Computed values

Formula & Symmetry & Functional & Remark & Enthalpy of mixing ΔH$_{mix}$ from the P6/mmm end members InBi$_{2}$ and InSb$_{2}$ [meV atom⁻¹] \\
\hline
In$_{2}$Bi$_{3}$Sb & P-6m2 & DFT-LDA & doubtful: it includes the strain energy of another functional's geometry & 3.787 \\